Simulation summary

r2SCAN+SOC run on monoclinic CuW₂Ta₂ [C2/m, #12], on the lattice of Ta2W2Mo finished: DOS within ~0.2 eV of EF = 0.891 states/eV per atom
r2SCAN meta-GGA run on Mg2RuIn [Imm2] finished: DOS within ~0.2 eV of EF = 0.240 states/eV per atom, ⟨vF⟩ = 5.440 10⁵ m/s, Drude plasma energy ħω_p averaged over directions = 3.402 eV, orientation-averaged ρλ product = 25.60 10⁻¹⁶ Ω m²
DFT (PBEsol) run on tetragonal NiPtIr₂ [I-4m2, #119], on the lattice of Ir2CoNi finished: DOS within ~0.2 eV of EF = 0.970 states/eV per atom, ⟨vF⟩ = 4.011 10⁵ m/s, highest spin moment of any atom = 0.000 μ_B
DFT-LDA run on CoAgSn4 [P4/mmm] finished: DOS within ~0.2 eV of EF = 0.472 states/eV per atom
DFT (PBEsol) run on tetragonal Ru₂Si₃ [I4/mmm, #139], on the lattice of Ru2Al3 finished: DOS within ~0.2 eV of EF = 0.882 states/eV per atom
MS-PBEl run on trigonal B₃AlP₂Sb₂ [P3m1, #156] finished: DOS within ~0.2 eV of EF = 0.183 states/eV per atom
r2SCAN meta-GGA run on tetragonal RuCrZrV [P4mm, #99] (remark: doubtful) finished: DOS within ~0.2 eV of EF = 0.703 states/eV per atom, ⟨vF⟩ = 3.407 10⁵ m/s, spin polarisation near the Fermi level = -60.72 %, highest spin moment of any atom = 1.884 μ_B
DFT-LDA run on rhombohedral AgNb₂C [R-3m, #166] finished: DOS within ~0.2 eV of EF = 0.487 states/eV per atom, ⟨vF⟩ = 4.545 10⁵ m/s
DFT-LDA run on orthorhombic Sn₂CuAuNi₄ [Amm2, #38] finished: DOS within ~0.2 eV of EF = 0.562 states/eV per atom
r2SCAN meta-GGA run on trigonal WSn₂S₅Se [P3m1, #156] finished: DOS within ~0.2 eV of EF = 0.201 states/eV per atom
r2SCAN meta-GGA run on rhombohedral In₄BAs₅ [R3m, #160] finished: DOS within ~0.2 eV of EF = 0.040 states/eV per atom
r2SCAN-L run on tetragonal Zn₄Ag₃Cu [P4/mmm, #123] finished: DOS within ~0.2 eV of EF = 0.240 states/eV per atom